Simulation summary

SiH₄* → SiH₃* + H* on acac-precovered Mo(321) (1.8 acac/nm²), 1.67 nm² cell, acac: acetylacetonate | RPBE//rev-vdW-DF2 (remark: an adsorbed state may be short-lived; it may split as it lands; the layer has a lower arrangement that the search missed) | activation energy (E_a) relative to the adsorbed reactant state: 0.03 eV
bare (0001)-oriented cobalt surface, surface Co atom (bonded to H and 9 Co, and to C of the adsorbate; level with the adsorbate-free surface's top heavy atom; one of 2 alike) beside intact adsorbed MgCp2, areal coverage of 1.19 per square nanometer | RPBE ΔSCF on r2SCAN+rVV10 geometries (remark: its lab check passed, but had no case like this; partly dissociated, with a bond stretched by over 18%; at best metastable, as a reacted form is lower; about the mean of a spin-split line) | Co 2p3/2 BE shift from the substrate signal: -0.16 eV
bare amorphous Al2O3, Zr atom (bonded to 4 Cl, and to 2 O of the surface) of intact adsorbed ZrCl4, coverage 0.90 per nm² | HSE06 ΔSCF on r2SCAN+rVV10 geometries (remark: not checked against measurements; one small patch, and a learned potential made the glass; at best metastable, as a reacted form is lower; less sure for a transition metal in a compound) | shift in Zr 3d5/2 core ionisation energy relative to zirconium attached to 4 Cl in ZrCl₄ gas: -0.89 eV
clean Si₀.₅Ge₀.₅(100)-p(2×2) with buckled dimers, F atom (in F3S; bonded to S; F-S 1.75 Å; one of 2 alike) of reacted SF6 (split into F3S (on Ge), F (on Ge) and 2 × F (on Si)), areal coverage of 0.82 per square nanometer | HSE06 ΔSCF on r2SCAN+rVV10 geometries (remark: not checked against measurements; one random arrangement of the alloy; other products may be lower) | E_B(F 1s) − E_B(F 1s, F bonded to S in SF₆ gas): -6.00 eV
HfO₂ (hafnium dioxide) (Pca2₁), complex formed by Al on the Hf site and Si on the Hf site (Al_Hf–Si_Hf), q = 0, S = 1/2, approximately C1 symmetry | DD-PBE0 on HSE06 geometries (remark: a lower, rearranged state exists; the electron may be partly the host's own) | combined contribution of all aluminum atoms to the net spin magnetisation: -0.01 electrons | combined contribution of all hafnium atoms to the net spin magnetisation: -0.01 electrons | combined contribution of all oxygen atoms to the net spin magnetisation: 1.03 electrons | combined contribution of all silicon atoms to the net spin magnetisation: 0.00 electrons
AlN(101̄0) passivated with one NH₂ group on every outermost Al and one H atom on every outermost N, loss peak (mostly the N-H stretch of NH bonded to three Al) in the infrared difference spectrum (after less before, reacting groups only, field normal to the surface, 20 cm-1 line width) of the step N-H* + N-Hf(NH2)3* → (N)2Hf(NH2)2* + NH3 (earlier: HfCl4 binds at N-H and loses Cl as HCl, then NH3 replaces the grafted group's Cl with NH2, releasing HCl (three times)), A_cell = 0.9 nm² | r2SCAN+rVV10 (remark: not checked against measurements; the product may have lower forms) | decrease in IR intensity per cell (single-line equivalent, matched by peak height): 5.2 km/mol
InGaZnO₄ (indium gallium zinc oxide) (P2/m), complex formed by Hf on the In site and a vacant Ga site (Hf_In–Vac_Ga), ordered cation arrangement, at the In site with 6 O nearest neighbours, mean distance 2.19 Å, net magnetization 2 μB in charge state 0 and 1 μB in charge state -1 | r²SCAN (remark: one charge is never the lowest (negative U)) | ΔQ (0/-1): 1.95 amu^½ Å | maximum ionic displacement between the 0 and -1 charge states: 0.12 Å
Ge(110) with a monolayer of H (one on each outermost Ge atom), etch step (*Ge)(*GeH)GeF2 → the surface without it + GeF2(g) (GeF2 leaving; once the site has reacted with 1 HF), 1.36 nm² slab model | r2SCAN+rVV10 | ΔZPE‡: -0.05 eV | zero-point correction to the reaction energy to the separated products: -0.06 eV
initially bare Si(100), with buckled dimers (p(2×2)), after adding 13.5 F per nm², one impact of a neutral 15 eV Ar atom, incident along the normal, on a line that passes 0.72 Å from F 1.0 Å above the top and 1.81 Å from Si 0.2 Å below the top, slab at 0 K, depths below the host's highest atom, negative above it | r2SCAN molecular dynamics (remark: one trajectory, not a mean) | ΔE_pot(t = 80.7 fs): 8.69 eV | ΔE_pot(t = 113.7 fs): 10.18 eV | ΔE_pot(t = 146.6 fs): 7.95 eV | ΔE_pot(t = 206.5 fs): 7.43 eV | ΔE_pot(t = 236.5 fs): 7.04 eV | ΔE_pot(t = 278.3 fs): 6.50 eV
In-Ga-Zn oxide (amorphous, 10:1:1 metal atomic ratio), In atom (bonded to 5 O at 2.05 to 2.26 Å), no defects, quench #7 | r²SCAN (remark: such values missed their lab check, which had only other elements; a learned potential made the glass) | quadrupole coupling constant C_Q of ¹¹⁵In: 285 MHz | asymmetry η_Q of the quadrupole coupling tensor: 0.55
hexagonal SiC (4H, P6₃mc) with 1.3×10²¹ V atoms/cm³ occupying 2.78% of the C positions, periodic array of neutral dopants, hexagonal site beside 4 Si, at the undoped r2SCAN lattice, site symmetry m, no SOC | LAK on r2SCAN geometries (remark: not checked against measurements; another form is close in energy, and other methods may prefer it) | calculated mean energy of the second-lowest minority-spin in-gap impurity band relative to the VBM: 0.97 eV | calculated onset of the second-lowest minority-spin impurity band within the bandgap above E_VBM: 0.80 eV | calculated top edge of the second-lowest spin-minority impurity band in the band gap relative to the valence band maximum: 1.22 eV | filling fraction of the second-lowest in-gap impurity band in the minority-spin channel: 100 % | fraction on V of the second-lowest minority-spin impurity band in the band gap: 47 % | weight of the second-lowest minority-spin in-gap impurity band on the atoms neighboring V: 22 %
ZrSiO4 (I41/amd), Er on Si's site | r²SCAN (remark: this charge state isn't settled) | r_min(Er–O), charge state q = +3: 2.00 Å | Er displacement from the ideal lattice site, charge state +3: 1.58 Å | r_min(Er–O), charge state q = +2: 2.02 Å | Er displacement from the ideal lattice site, charge state +2: 1.39 Å | r_min(Er–O), charge state q = 0: 2.00 Å | Er displacement from the ideal lattice site, charge state 0: 0.57 Å
m-zirconium oxide, interstitial C atom (Cᵢ), overall spin moment 1 μB when the defect charge is -3, 0 μB when it is -4, metastable arrangement when it is -4 | DD-r2SCAN (remark: one charge is never the lowest (negative U); the same atoms are lower as another defect; the host also self-traps holes; such values missed their lab check) | vertical emission energy for radiative capture of a hole by the defect in charge state -4: 3.23 eV | vertical absorption energy for exciting a valence band electron to the defect at charge -3: 5.94 eV
Pt on Si's site with added H near the interface of SiO2 on Si0.75Ge0.25(001) strained to Si, 3.4 Å into the Si0.75Ge0.25 from interface 1 | TASK (remark: one site in one model; not checked against measurements) | thermodynamic charge transition level ε(0/-1) referenced to the Si₀.₇₅Ge₀.₂₅ valence band maximum: 0.05 eV
Ge-Si bond oxidation by H₂O₂ + HCl in water (SiGe, cluster model GeH₂(OH)-SiH₃), 3 additional explicit water molecules, 1 M preassociated etchant, stepwise oxidation | ωB97M-V/SMD//B3LYP-D4 (remark: this method missed its lab check) | E_el(reactant complex) − E_el(separated reactants): -46.7 kJ mol⁻¹ | relative electronic energy of TS1 (Si–O formation and H transfer, separated reactants set to zero): 9.2 kJ mol⁻¹ | electronic energy of the first intermediate relative to the separated reactants (with the bond whole): 7.0 kJ/mol | electronic energy of the second intermediate relative to the separated reactants (with the bond broken and nothing in its place): -1.4 kJ/mol | electronic energy of the third transition state relative to the separated reactants (Ge-O forms, O-O breaks and H transfer): 40.5 kJ/mol | ΔE_elec of the product complex vs. separated reactants: -507.6 kJ mol⁻¹
bare ZrN(100) following bromine adsorption, 14.3 × 10¹⁴ cm⁻² Br added, A = 0.84 nm² per surface cell | r2SCAN+rVV10 (remark: a rebuilt layer, which a real surface needn't reach; its electronic state is in doubt) | Q_Bader (mean, before modification) of surface Zr that ends up bonded to 1 added Br: 1.91 e | mean net atomic charge (Bader) after modification, surface Zr with 1 added Br neighbours: 2.08 e | average backbond length to N before the modification for surface Zr bound to 1 of the added Br (intact backbonds only): 2.288 Å | mean d(Zr–N) of intact back bonds, post-modification, surface Zr with 1 added Br: 2.280 Å
β-ZrF4(-111), ligand transfer F* + Zn(C2H5)2 → C2H5* + ZnF(C2H5), which hands C2H5 to a top Zr atom (originally bonded to 6 F), 1.80 nm² cell | RPBE//r2SCAN+rVV10 (remark: r2SCAN+rVV10 missed its lab check on barriers; a lower path may exist) | ΔE‡ relative to the adsorbed state: 0.83 eV | relative energy of the transition state, with the separated reactants as zero: 1.25 eV | reverse barrier from the adsorbed products: 0.10 eV
single Y atom adsorbed on W(100) | r2SCAN+rVV10 (remark: the slab's magnetism may be an artefact) | shortest distance to an W atom at the transition state of the lowest-barrier hop: 2.83 Å | adatom height at the transition state of the easiest hop, relative to the clean surface's outermost atom: 2.15 Å | Bader charge at the transition state for the most favourable hop: 1.23 e | magnitude of the Hirshfeld atomic spin population N↑ − N↓ of the adatom at the easiest hop's saddle point: 0.22 μB
NH₃ adsorbate on Rh(211) predosed with 1.7 hfac per square nanometre, 1.78 nm² cell, hfac: hexafluoroacetylacetonate | rev-vdW-DF2 (remark: the layer has a lower arrangement that the search missed; the search may have missed a lower arrangement of the layer) | adsorbate net charge from Bader charge analysis: 0.23 e | ΔWF on adsorption: -0.33 eV | largest harmonic frequency of the adsorbed species: 3440 cm⁻¹
initially clean Ru(101̄0) after adsorption of 13.1 Br atoms per nm², A = 0.92 nm² per surface cell | r2SCAN+rVV10 (remark: a rebuilt layer, which a real surface needn't reach; r2SCAN+rVV10's magnetism here may be an artefact) | Q_Bader (mean, before modification) of surface Ru that ends up bonded to 1 added Br: -0.03 e | mean net atomic charge (Bader) after modification, surface Ru with 1 added Br neighbours: 0.12 e | avg. Ru-Ru back bond length, surface before modification, intact bonds, surface Ru with 1 added Br: 2.644 Å | final mean length of surviving Ru–Ru back bonds at surface Ru coordinated by 1 added Br: 2.645 Å
tetragonal (P42/nmc) HfO2 with La on 6.25% of the cation sites and compensating vacancies on 1.56% of the O sites, with the dopants filling adjacent cation planes in turn, normal to the polar phase's b axis, stress-free, Hf30La2O63 cell | DFT-LDA (remark: the same calculation in r2SCAN+rVV10 missed its lab check; the tetragonal cell is distorted, and is tetragonal only on average) | ΔE vs. Pca2_1: 19.4 meV per formula unit
ordered GeSe₀.₂₅S₀.₇₅ (P1̄), Mo on the Ge site (Mo_Ge), alloy with ordered site occupancy, 2i crystallographic site with 3 adjacent sulfur atoms, 2.44 Å away on average | DD-RSH-CAM | spectral width of the emission at room temperature (h⁺ capture, initial q = 0): 0.28 eV
the reaction Hf(N(CH3)2)3(NH3)(Cp)* → Hf(N(CH3)2)3(NH2)(Cp)* + H* on Hf/N-terminated HfN(100) | rev-vdW-DF2 (remark: this method missed its lab check; a much lower path may exist) | activation energy (E_a) relative to the adsorbed reactant state: 1.58 eV
F-terminated m-ZrO₂(1̄11) (18.0 F nm⁻²), reaction Zr* + 4 F* + 2 N2H4(g) → Zr vacancy + ZrF4(N2H4)2(g) at a top Zr atom (originally bonded to 6 F; already out on the surface, 6.4 Å from its lattice site), 1.33 nm² supercell with the surface rebuilt | HSE06-D3(BJ)//r2SCAN+rVV10 (remark: not checked against measurements; the surface has many rebuilt forms, and lower ones may exist; the surface is metastable, as it has a lower form) | ΔE_overall per atom removed: 0.41 eV
F⁻-induced Si–H bond scission in the SiGeSn model cluster Si(SiH₃)(SnH₃)(OH)–H in water, extra explicit waters: 3, etchant: 1 M, mechanism: associative | ωB97M-V/SMD//B3LYP-D4 (remark: this method missed its lab check) | E_el(reactant complex) − E_el(separated reactants): -48.9 kJ mol⁻¹ | electronic energy of INT (adduct) relative to infinitely separated reactants: -41.9 kJ mol⁻¹ | electronic energy of the second transition state relative to the separated reactants (Si-H breaks and 3 H transfers): 29.5 kJ/mol | ΔE_elec of the product complex vs. separated reactants: -85.0 kJ mol⁻¹
β-Si₃N₄(0001) surface with 6.0 OH/nm² and 6.0 NH/nm², one impact of a neutral 25 eV Ar atom, perpendicular incidence, aimed 0.1 Å off the highest Si atom, path 0.96 Å from O (1.2 Å above the top) and 1.84 Å from H (1.1 Å above the top), substrate at 0 K | r2SCAN molecular dynamics (remark: not checked against measurements; one trajectory, not a mean) | final number of broken substrate bonds: 0.00
Ti(CH₃O)₃I + CH₃OH → Ti(CH₃O)₄ + HI (gas-phase protonolysis) | collision-limit rate theory on ωB97M-V//ωB97X-D3(BJ) (remark: this method missed its lab check on rates; no saddle was found, and the real rate may be far lower; a second search found a slower path, over a saddle) | log₁₀ of the upper-bound fraction of reactive collisions at 100 °C (infinite-pressure limit): -3.9 | log₁₀ of the upper-bound fraction of reactive collisions at 200 °C (infinite-pressure limit): -3.3 | log₁₀ of the upper-bound fraction of reactive collisions at 300 °C (infinite-pressure limit): -2.9 | log₁₀ of the upper-bound fraction of reactive collisions at 400 °C (infinite-pressure limit): -2.6
bare (111)-oriented platinum surface, ordered monolayer of the carboxylic acid C11H5F17O2 (R-COOH → RCOO* + ½ H2, R = 1H,1H,2H,2H-perfluorodecyl), 3.75 molecules per square nanometre, with 1 in the computational cell | BEEF-vdW on rev-vdW-DF2 geometries (remark: this kind of calculation missed its lab check; such changes were mostly too negative) | change in work function after coating (Δφ): 0.34 eV
O_i in a-In-Zn-O (In:Zn = 1:3), site where the defect resides as a peroxide in charge state 0, first O coordinated by Zn (1.94, 2.08, 2.15 Å), second O by Zn (1.99, 2.14, 2.29 Å) | HSE06 (relaxed in HSE06) (remark: a learned potential made the glass; not checked against measurements, and a related check on crystals missed; the RPA puts such levels lower in energy; one site in one model; includes a lasting rearrangement of the glass) | (2-/0) thermodynamic transition level below the conduction band edge: 0.58 eV
orthorhombic Hf0.5Zr0.5O2 between TiN(111) electrodes with 5.6 more O per nm², added F atom (bonded to 5 Ti at 2.06 to 2.52 Å; 1.6 Å into the electrode from the electrode's outer plane that the polarization points towards) at interstitial F (1.6 Å into the electrode from the electrode's outer plane that the polarization points towards) in a stack | r2SCAN ΔSCF (remark: atoms' shifts narrowly missed their lab check; one small model of the interface; the oxide has a head-to-head domain wall; includes a wider rearrangement of the stack; atoms move off their sites; the defect has rebonded away from its first site) | F 1s XPS peak position in binding energy (E_F = 0, calibrated to one measured peak): 686.22 eV
rock-salt lead sulphide, interstitial C atom (Cᵢ) | r2SCAN+rVV10 with HSE06 band edges (remark: a lower state may be missing; this method missed its lab check on levels) | ZPL energy for electron capture by the +1 charge state: 0.55 eV | relaxation energy E_rel (electron capture, initial charge +1): 0.18 eV | mean energy of the phonons coupled to electron capture by a center of charge +1: 37 meV | classical ΔE_b for nonradiative electron capture at charge +1: 0.19 eV | emission linewidth at room temperature for electron capture by the +1 charge state: 0.25 eV
1T-hafnium(IV) sulfide, Te on the S site (Te_S) | r2SCAN+rVV10 with HSE06 band edges (remark: a further charge may be stable) | maximum stable charge state: 1 e | lowest stable net charge: 0.00 e